When RuNbO4 (I-4m2) is calculated with SevenNet-l3i5 (machine-learned potential), the V/N is 13 Å³ per atom.

When ordered W0.5Mo0.5S2 (P-6m2) ((0001) biaxial strain, ε = -1.5%) is calculated with PBE+D3(BJ), the lattice strain perpendicular to the (0001) planes is 0.521 %.

When NbIrAl2 (I-4m2) is calculated with PBE, the V/N is 16 Å³ per atom.

When BaAuInAs2 (P3m1) (+3% [0001] uniaxial strain, lateral dimensions fixed) is calculated with PBEsol (remark: without LO-TO splitting), the ω_max(Γ) is 189 cm^-1.

When ordered Sn0.5Ge0.5Sb2Se4 (Cm) is calculated with PET-MAD-S 1.6 (machine-learned potential), the formation enthalpy is -0.2 eV/atom.

We ran PET-OMat-S (machine-learned potential) on ordered CdS0.2Se0.6Te0.2 (Imm2) and found that its incompressibility is 44 GPa.

When Zn2Hg4S3Te3 (P3m1) is calculated with PBEsol, the formation enthalpy is -0.2 eV/atom.

When InAlO3 (R-3c) is calculated with LDA, the V/N is 10 Å³ per atom.

We ran WC on HgMnSe2 (R3m) (remark: doubtful) and found that its electronic DOS in a window of about ±0.2 eV centered on the Fermi energy is 0.045 states/eV per atom and its spin polarization around the Fermi energy is 43.13 %.

When CaTiB4C4 (P4/m) is calculated with PBEsol, the lattice constant a is 5.282 angstrom, the c-axis lattice parameter is 3.249 angstrom, the density ρ is 3.283 g/cm3, the mean nearest-neighbor separation is 1.714 angstrom, the minimum distance from C to its nearest neighbors is 1.502 angstrom and the longest C–neighbour distance in the first coordination sphere is 1.627 angstrom.

We ran MACE-MPA-0 (machine-learned potential) on Fe4RhCo3 (P4/mmm) and found that its polycrystalline shear modulus in the Voigt-Reuss-Hill approximation is 98.49 GPa, its isotropic Young's modulus in the Voigt–Reuss–Hill (VRH) scheme is 255.8 GPa, its elastic stiffness constant C11 is 365.4 GPa, its elastic stiffness constant C12 is 93.95 GPa, its elastic stiffness constant C13 is 173.3 GPa and its elastic stiffness constant C33 is 292.8 GPa.

When NiCo2Te4 (Fd-3m) is calculated with LDA, the frequency of the lowest Γ-point optical mode (negative values denote imaginary frequencies) is 89.21 cm^-1.